{"compound": "pseudomorphic Zn on TiN(111), θ_O = 1 ML on the sites of the next N plane", "system": "coverage of 1 monolayer", "method": "r2SCAN+rVV10", "remark": "an idealized termination", "work function (WF) [eV]": 4.42, "minimum first-layer–substrate O distance [angstrom]": 2.09, "QTAIM (Bader) charge per atom of the first layer [e]": 0.26, "top-layer spin magnetic moment per atom (Hirshfeld, absolute value) [Bohr magnetons]": 0.00}
{"compound": "Ir", "space_group": "Fm-3m, #225", "system": "unsupported 0.68-nm-thick nanosheet with (110) faces, made, 5-atomic-layer-thick film", "method": "r2SCAN", "remark": "this method missed its lab check on elements' work functions; magnetic here, unlike the bulk, perhaps spuriously", "WF [eV]": 4.66}
{"compound": "layer of F adatoms on the (110) surface of RhAl with mixed Al-Rh termination", "system": "in-plane cell area 1.01 nm²", "method": "rev-vdW-DF2", "remark": "the surface itself rearranges; may be far too high, as forms that rebuild the surface were set aside", "surface work function at 11.9 adsorbates/nm² [eV]": 6.58, "mean net charge per adsorbate from Bader analysis, coverage 11.9 per nm² [e]": -0.86}
{"compound": "F adlayer on PtSi(011) with Si termination, indexed with b < a < c", "system": "in-plane cell area 1.58 nm²", "method": "rev-vdW-DF2", "surface work function at 0.6 adsorbates/nm² [eV]": 5.19, "mean net charge per adsorbate from Bader analysis, coverage 0.6 per nm² [e]": -0.85, "surface work function at 2.5 adsorbates/nm² [eV]": 5.60, "mean net charge per adsorbate from Bader analysis, coverage 2.5 per nm² [e]": -0.85, "surface work function at 5.1 adsorbates/nm² [eV]": 6.17, "mean net charge per adsorbate from Bader analysis, coverage 5.1 per nm² [e]": -0.84}
{"compound": "SiCl adlayer on the Ni/Si-terminated NiSi(010) surface (b < a < c)", "system": "in-plane cell area 1.16 nm²", "method": "rev-vdW-DF2", "remark": "the surface itself rearranges", "surface work function at 10.4 adsorbates/nm² [eV]": 5.58, "mean net charge per adsorbate from Bader analysis, coverage 10.4 per nm² [e]": 0.13}
{"compound": "CH3O adlayer on the Si/Ti-terminated C54-TiSi2(131) surface (a < b < c)", "system": "in-plane cell area 1.11 nm²", "method": "rev-vdW-DF2", "surface work function at 0.9 adsorbates/nm² [eV]": 4.20, "mean net charge per adsorbate from Bader analysis, coverage 0.9 per nm² [e]": -0.51, "surface work function at 2.7 adsorbates/nm² [eV]": 4.00, "mean net charge per adsorbate from Bader analysis, coverage 2.7 per nm² [e]": -0.52, "surface work function at 5.4 adsorbates/nm² [eV]": 3.28, "mean net charge per adsorbate from Bader analysis, coverage 5.4 per nm² [e]": -0.68}
{"compound": "adlayer of WCp on W(110)", "system": "in-plane cell area 1.14 nm²", "method": "rev-vdW-DF2", "surface work function at 0.9 adsorbates/nm² [eV]": 4.51, "mean net charge per adsorbate from Bader analysis, coverage 0.9 per nm² [e]": 0.06, "surface work function at 3.5 adsorbates/nm² [eV]": 3.51, "mean net charge per adsorbate from Bader analysis, coverage 3.5 per nm² [e]": -0.28, "surface work function at 5.3 adsorbates/nm² [eV]": 3.67, "mean net charge per adsorbate from Bader analysis, coverage 5.3 per nm² [e]": -0.35}
{"compound": "CH3C overlayer on IrAl(110) with both Al and Ir exposed", "system": "in-plane cell area 1.02 nm²", "method": "rev-vdW-DF2", "surface work function at 1.0 adsorbates/nm² [eV]": 4.68, "mean net charge per adsorbate from Bader analysis, coverage 1.0 per nm² [e]": -0.32, "surface work function at 2.0 adsorbates/nm² [eV]": 4.21, "mean net charge per adsorbate from Bader analysis, coverage 2.0 per nm² [e]": -0.34, "surface work function at 2.9 adsorbates/nm² [eV]": 3.82, "mean net charge per adsorbate from Bader analysis, coverage 2.9 per nm² [e]": -0.34}
{"compound": "TiSi", "space_group": "Pnma, #62", "system": "unsupported 0.5-nm-thick nanosheet with (001) faces, made, 8 atomic planes, top and bottom Si/Ti-terminated and truncated 1.13 Å above the next Si/Ti plane", "method": "PBEsol on rescaled r2SCAN geometries", "remark": "this method missed its lab check on elements' work functions", "WF [eV]": 4.12}
{"compound": "Mo", "space_group": "Im-3m, #229", "system": "freestanding [100]-oriented nanowire, 0.62 nm in diameter,, 6 atoms per period", "method": "RPBE on rescaled r2SCAN geometries", "remark": "this method missed its lab check on elements' work functions", "WF [eV]": 3.50}
{"compound": "pseudomorphic Rh on Ni(110)", "system": "1 monolayer", "method": "r2SCAN+rVV10", "work function (WF) [eV]": 4.67, "minimum first-layer–substrate Ni distance [angstrom]": 2.49, "QTAIM (Bader) charge per atom of the first layer [e]": -0.16, "top-layer spin magnetic moment per atom (Hirshfeld, absolute value) [Bohr magnetons]": 1.05, "top-layer d-band centroid relative to the Fermi energy [eV]": -2.03}
{"compound": "Au(111) substrate with a pseudomorphic Ag coating", "system": "coverage of 1 monolayer", "method": "r2SCAN+rVV10", "work function (WF) [eV]": 4.61, "minimum first-layer–substrate Au distance [angstrom]": 2.88, "QTAIM (Bader) charge per atom of the first layer [e]": 0.07, "top-layer spin magnetic moment per atom (Hirshfeld, absolute value) [Bohr magnetons]": 0.00, "top-layer d-band centroid relative to the Fermi energy [eV]": -4.29}
{"compound": "NH adlayer on the Si-terminated NiSi2(111) surface", "system": "in-plane cell area 1.15 nm²", "method": "rev-vdW-DF2", "remark": "the surface itself rearranges", "surface work function at 12.2 adsorbates/nm² [eV]": 4.32, "mean net charge per adsorbate from Bader analysis, coverage 12.2 per nm² [e]": -1.38}
{"compound": "SiCl/RhSi(011) adlayer system with Si termination (MnP-type, b < a < c)", "system": "in-plane cell area 1.58 nm²", "method": "rev-vdW-DF2", "surface work function at 12.6 adsorbates/nm² [eV]": 5.71, "mean net charge per adsorbate from Bader analysis, coverage 12.6 per nm² [e]": 0.19}
{"compound": "WC", "space_group": "P-6m2, #187", "system": "freestanding [2-1-10]-oriented nanowire, 1.21 nm in diameter,, 32 atoms/cell, cell formula W16C16", "method": "r2SCAN", "remark": "this method missed its lab check on elements' work functions; magnetic here, unlike the bulk, perhaps spuriously", "WF [eV]": 4.73}
{"compound": "bare Cu(111)", "system": "inhibitor layer of 3-hexyne (bound by hexyne → C6H9* + ½ H2), 1.48 nm² cell, 0.7 molecules per nm²", "method": "r2SCAN+rVV10", "surface work function [eV]": 4.24}